Formula; Space group; System; Method; Remark; Result; observed
Mg2GeO4; Fd-3m; -; DFT (PBEsol); -; conduction-band effective mass 0.32 mₑ; -
AlHfZr4N6; C2/m; -0.5% (001) biaxial strain; PET-OMAD-S (machine-learned potential); -; V/N 12 Å³/atom; -
ordered Ba1.5Sr1.25Ca0.25Mg; C2/m; +2% (010) biaxial strain; DFT (r2SCAN); -; "length of lattice vector a 8.666 Å; lattice parameter b 21.48 Å; c-axis lattice parameter 8.666 Å; mass per unit volume 2.881 g/cm³; nearest-neighbor distance averaged over all atoms 3.838 Å; minimum first-shell distance around Mg 3.653 Å"; -
HgPbS2; P21/m; -; rev-vdW-DF2; -; V/N 25 Å³/atom; -
Cd2Sn2S3Se; R-3m; -; hybrid DFT (HSE06); doubtful: it includes the strain energy of another functional's geometry; ΔH_f -0.5 eV/atom; -
PbGe2Si5; Pmm2; at a pressure of 2 GPa; hybrid DFT (HSE06); -; "threshold energy for strong absorption (10 per micrometer) 2.261 eV; reflectance R at λ = 589 nm 39.65 %; 589 nm refractive index 4.377; 193 nm refractive index 1.149; 193 nm extinction coefficient 2.965"; -
Pb4MgS5; R-3m; -1.5% [11-20] uniaxial strain; DFT (PBEsol); doubtful: the gap is so narrow that the bands may be crossed or inverted; theoretical band gap 0.0 eV; -
Mn3FeCo2; P4/mmm; -; DFT (PBEsol); -; theoretical band gap 0.0 eV; -
AuRhTa; I4mm; -; HSE12s; -; "density of states N(E) averaged over approximately E_F ± 0.2 eV 0.436 states/eV per atom; ⟨v_F⟩ 4.551 10⁵ m/s"; -
GaRu2V; P4/mmm; -; DFT (r2SCAN); -; "mass per unit volume 9.981 g/cm³; nearest-neighbor distance averaged over all atoms 2.583 Å"; -
Sr2SnTe3; P-3m1; -; DFT (r2SCAN); -; ΔH_f -1.4 eV/atom; -
ordered Y2HfAs2.5P0.5; Cm; +1.2% [010] uniaxial strain; MACE-MPA-0 (machine-learned potential); -; "E(ε) − E(0) 1.288 meV per atom; tension-positive uniaxial stress 1.529 GPa"; -
Ni3Pt; I4/mmm; ISPIN = 1; SCAN+rVV10; doubtful: it includes the strain energy of another functional's geometry; ΔE relative to the ferromagnetic (FM) start 126.1 meV per Ni atom; -
ordered RuAsTe0.5Se0.5; P-1; at a pressure of 4 GPa; DFT (PBEsol); -; V/N 18 Å³/atom; -
WIrO4; I41md; +0.8% [100] uniaxial strain; DFT (r2SCAN); -; theoretical band gap 0.0 eV; -
GaMnNi2; I4/mmm; at a pressure of 5 GPa; PBEsol+DMFT; -; theoretical band gap 0.0 eV; GaMnNi2 (phase not stated) at ambient pressure: band gap 0 eV (metallic, no gap)